Calculated properties

## Cs2Pt2NiSe4 (space group Fmmm, #69)
DFT (PBEsol) results
directional harmonic mean hole mass ⟨1/mh*⟩⁻¹: 1.003 m0
Voigt–Reuss–Hill shear modulus: 8.40 GPa
Young's modulus (Voigt–Reuss–Hill average): 22.25 GPa
ν_VRH: 0.325
polycrystalline longitudinal elastic wave velocity vl: 2.185 km s⁻¹

## ordered PbS0.2Se0.4Te0.4 (space group I4mm, #107)
DFT (PBEsol) results
directional harmonic mean hole mass ⟨1/mh*⟩⁻¹: 0.159 m0

## Mg3HfTi2N6 (space group C2/m, #12)
DFT (PBEsol) results
directional harmonic mean hole mass ⟨1/mh*⟩⁻¹: 0.413 m0
Voigt–Reuss–Hill shear modulus: 153.2 GPa
Young's modulus (Voigt–Reuss–Hill average): 367.7 GPa
ν_VRH: 0.201
polycrystalline longitudinal elastic wave velocity vl: 8.347 km s⁻¹

## CuTeSeCl (space group P21/c, #14), nanosheet, 1-layer
r²SCAN+D4 results
directional harmonic mean hole mass ⟨1/mh*⟩⁻¹: 0.804 m0

## ordered Cd0.5Hg0.5S0.25Se0.75 (space group Amm2, #38)
hybrid DFT (HSE06) results
directional harmonic mean hole mass ⟨1/mh*⟩⁻¹: 0.179 m0
enthalpy of mixing ΔH_mix from the Amm2 end members Cd4SSe3 and Hg4SSe3: -0.105 meV atom⁻¹

## AgAlS2O8 (space group C2/m, #12)
DFT (r2SCAN) results
remark: doubtful
directional harmonic mean hole mass ⟨1/mh*⟩⁻¹: 3.804 m0

## SrScAgSe3 (space group Cmcm, #63)
DFT (PBEsol) results
directional harmonic mean hole mass ⟨1/mh*⟩⁻¹: 0.344 m0
median optical transition energy E_med: 4.001 eV

## Sr3GeN3 (space group R-3)
DFT (PBEsol) results
remark: doubtful: the gap is so narrow that the bands may be inverted
directional harmonic mean hole mass ⟨1/mh*⟩⁻¹: 0.994 m0

## Cs2AgNbS4 (space group Fddd, #70)
DFT (PBEsol) results
directional harmonic mean hole mass ⟨1/mh*⟩⁻¹: 1.596 m0

## Mn2GeBr6 (space group C2/m, #12), nanosheet, 2 ML
rVV10 results
directional harmonic mean hole mass ⟨1/mh*⟩⁻¹: 0.878 m0
maximum site-projected spin moment: 4.519 Bohr magnetons

## HfSn2S6 (space group C2/m)
r²SCAN+D3(BJ) results
directional harmonic mean hole mass ⟨1/mh*⟩⁻¹: 0.756 m0

## Hf3SnS8 (space group P2/m, #10)
r²SCAN+rVV10 results
directional harmonic mean hole mass ⟨1/mh*⟩⁻¹: 0.994 m0

## MgAlGaSe2Te2 (space group C2, #5)
MS2 results
remark: doubtful
directional harmonic mean hole mass ⟨1/mh*⟩⁻¹: 0.399 m0

## ordered MoS0.5Te0.75Se0.75 (space group Pm, #6)
DFT-LDA results
directional harmonic mean hole mass ⟨1/mh*⟩⁻¹: 1.077 m0

## Cd2GeSe4 (space group I-42m)
r²SCAN+rVV10 results
directional harmonic mean hole mass ⟨1/mh*⟩⁻¹: 0.754 m0

## ordered Cs0.5K0.5O4Br0.5Cl0.5 (space group R3m, #160)
DFT (PBEsol) results
remark: doubtful
directional harmonic mean hole mass ⟨1/mh*⟩⁻¹: 6.830 m0

## ordered BeSe0.5Te0.5 (space group I-42d, #122)
rSCAN results
directional harmonic mean hole mass ⟨1/mh*⟩⁻¹: 0.420 m0

## GaCl (space group C2/m, #12), nanosheet, 2 ML
DFT-LDA results
directional harmonic mean hole mass ⟨1/mh*⟩⁻¹: 0.101 m0

## Sn5CdTe3Se3 (space group P1, #1)
DFT (r2SCAN) results
directional harmonic mean hole mass ⟨1/mh*⟩⁻¹: 0.173 m0

## Te2As2S (space group R-3m), sheet, 2 layers
HSE12s results
remark: doubtful
directional harmonic mean hole mass ⟨1/mh*⟩⁻¹: 0.265 m0

## K2PbW2O8 (space group R-3m, #166)
DFT (PBEsol) results
directional harmonic mean hole mass ⟨1/mh*⟩⁻¹: 1.121 m0

## ordered WS1.5Te0.5 (space group Cm, #8)
r²SCAN+D3(BJ)-ATM+SOC results
directional harmonic mean hole mass ⟨1/mh*⟩⁻¹: 0.814 m0

## CdHgSe2 (space group C2/c)
DFT (PBEsol) results
directional harmonic mean hole mass ⟨1/mh*⟩⁻¹: 0.581 m0

## CsK2Li3Se3O12 (space group Imm2, #44)
SCAN+rVV10 results
remark: doubtful
directional harmonic mean hole mass ⟨1/mh*⟩⁻¹: 3.117 m0